Calculated properties

(100)-oriented tetragonal SrIr2In2 surface (P4/nmm), 9.0 Å slab by r2SCAN+rVV10 -> near-Fermi-level density of states (DOS, window half-width ≈ 0.2 eV) 0.603 states/eV per atom